Computed values

wurtzite aluminum nitride, P on the N site (PN), in the growth that favours it most, with chemical potentials relative to the elements of 0 eV for P and -1.76 eV for N by r2SCAN with HSE06 band edges (remark: not checked against measurements) → formation energy (charge +2, Fermi level at VBM) 1.21 eV, formation energy (charge +1, Fermi level at VBM) 1.62 eV, formation energy (charge 0, Fermi level at VBM) 2.77 eV, formation energy (charge -1, Fermi level at VBM) 8.59 eV, formation energy (charge -2, Fermi level at VBM) 14.80 eV, formation energy for E_F in the middle of the band gap 2.77 eV
tetragonal barium titanate, Ni on the Ba site (NiBa), in the growth that favours it most, with chemical potentials relative to the elements of -1.31 eV for Ni and -5.78 eV for Ba by r2SCAN with HSE06 band edges (remark: the perfect host is probably unstable at 0 K; a lower state may be missing; not checked against measurements) → formation energy (charge -2, Fermi level at VBM) 8.54 eV
As2Se3 in C2/m, Cr on As's site, on the 4i site with 6 Se neighbours at a mean 2.68 Å, in the growth that favours it most, with chemical potentials relative to the elements of -1.87 eV for Cr and 0 eV for As by r2SCAN+rVV10 with HSE06 band edges (remark: a lower state may be missing; not checked against measurements) → formation energy (charge +3, Fermi level at VBM) 0.89 eV
rhombohedral PZT 50/50 in R3m, Mo on the Ti site (MoTi), in the growth that favours it most, with chemical potentials relative to the elements of -1.9 eV for Mo and -5.26 eV for Ti by r2SCAN with HSE06 band edges (remark: not checked against measurements) → formation energy (charge +2, Fermi level at VBM) -3.97 eV, formation energy (charge +1, Fermi level at VBM) -1.62 eV, formation energy (charge 0, Fermi level at VBM) 1.01 eV, formation energy (charge -1, Fermi level at VBM) 3.81 eV, formation energy for E_F in the middle of the band gap -0.09 eV
bixbyite scandium oxide, Mo on the Sc site (MoSc), on the 8a site with 6 O neighbours at a mean 2.12 Å, with the pure elements as reservoirs by HSE06 (remark: a hybrid suits this metal reservoir poorly; not checked against measurements) → formation energy (charge -1, Fermi level at VBM) 10.79 eV
hexagonal La2O3 in P-3m1, interstitial Pt, in the growth that favours it most, with chemical potentials relative to the elements of 0 eV for Pt by r2SCAN with HSE06 band edges (remark: a lower state may be missing; not checked against measurements) → formation energy (charge +3, Fermi level at VBM) -2.36 eV, formation energy (charge +2, Fermi level at VBM) -0.85 eV, formation energy (charge +1, Fermi level at VBM) 2.07 eV, formation energy (charge 0, Fermi level at VBM) 3.89 eV
hexagonal boron nitride, Cr on the B site (CrB), in the growth that favours it most, with chemical potentials relative to the elements of -0.85 eV for Cr and -1.77 eV for B by r2SCAN+rVV10 with HSE06 band edges (remark: not converged with the cell's size; not checked against measurements) → formation energy (charge +1, Fermi level at VBM) 1.63 eV, formation energy (charge 0, Fermi level at VBM) 3.84 eV, formation energy (charge -1, Fermi level at VBM) 8.25 eV, formation energy (charge -2, Fermi level at VBM) 13.76 eV, formation energy for E_F in the middle of the band gap 3.84 eV
bixbyite indium oxide, Li on the In site (LiIn), on the 24d site with 6 O neighbours at a mean 2.19 Å, in the growth that favours it most, with chemical potentials relative to the elements of -2.62 eV for Li and -2.98 eV for In by r2SCAN with HSE06 band edges + a polaron self-interaction correction (remark: not checked against measurements) → formation energy (charge -1, Fermi level at VBM) 4.93 eV